Computed values

| Crystal | Symmetry | Case | Functional | Remark | Result |
|---|---|---|---|---|---|
| clean Cu(111) | - | C atom (in CH3; bonded to 3 H, and to 3 Cu of the surface) of the adsorbed product of the step InMe3 → InMe2* + Me*, adsorbed at a surface density of 1.14 × 10¹⁴ per cm² | r2SCAN ΔSCF on r2SCAN+rVV10 geometries | its lab check passed, but had no case like this; the product may have lower forms | C 1s binding energy (referenced to the Fermi level, calibrated to one measured line) 283.59 eV |
| step AlH(CH3)2Cl* + Cu* -> Al(CH3)2Cl* + CuH* over Al/Cu-terminated η2-CuAl(001), axes b < c < a | - | - | r2SCAN+rVV10//rev-vdW-DF2 | the same calculation in rev-vdW-DF2 missed its lab check; the saddle is only one stage's, and another may be higher; DFT didn't follow the whole path | activation barrier with respect to the separately adsorbed reactants 0.23 eV |
| monoclinic HfO2 | - | (Y_{Hf} + Cu_{i}) complex, q = -1, S = 1/2, approximately C1 symmetry | DD-PBE0 on HSE06 geometries | this charge is never the stable one | total spin population on the Cu atoms 0.26 electrons; total spin population on the Hf atoms 0.37 electrons; total spin population on the O atoms 0.36 electrons; total spin population on the Y atoms 0.00 electrons |
| 4H-SiC | P6_3mc | (Ge_{Si} + V_{C}) complex, Si at the h site, C at the k site, total moment 0 μB for q = 0 and 1 μB for q = -1, metastable geometry for q = -1 | HISS | such values missed their lab check | full width at half maximum of the emission band at 0 K for hole capture at charge -1 0.40 eV |
| clean InN(000-1)-(2×2) with In adatoms | - | reaction GaCH3(g) → GaCH3* (adsorption of a growth species), 1.30 nm² supercell | r2SCAN+rVV10 | not checked against measurements; a bond of the slab itself opens | energy of the adsorbed system relative to the separated surface and adsorbate -4.14 eV |
| non-crystalline In–Ga–Zn oxide with [In]:[Ga]:[Zn] = 2:3:1 | - | O atom (bonded to 2 In and 1 Ga; 2.94 Å from the defect) at an O vacancy holding two H (charge +2; as one H on metal and a hydroxyl; the missing O was bonded to 2 In and 2 Ga; nearest metals Ga at 1.9 Å, Ga at 2.4 Å, In at 2.5 Å, In at 3.0 Å and In at 3.4 Å) | HSE06 on r2SCAN geometries | such values missed their lab check; a learned potential made the glass | ¹⁷O quadrupolar coupling constant C_Q 5.28 MHz |
| gas-phase dissociative electron attachment e⁻ + Co(EtCp)F → Co(EtCp) + F⁻ | - | - | PBE0-D3(BJ)//ωB97X-D3(BJ) | not checked against measurements | reaction threshold energy from thermochemistry at 0 K 2.13 eV |
| MoN | Pnma | Pt migration by the interstitial mechanism, axes b < c < a | RPBE on r2SCAN geometries | not checked against measurements; the perfect host can distort, which makes this less sure | diffusion barrier along [010] 2.82 eV; migration energy in the (100) plane 3.12 eV; E_m (3D), upper bound 3.42 eV; solution energy at the highest saddle point, relative to bulk Pt 10.14 eV; ΔE (true interstitial − most stable form, on a host atom's site) 1.56 eV; diffusion barrier between interstitial sites, excluding paths that rest on a host atom's site 1.91 eV |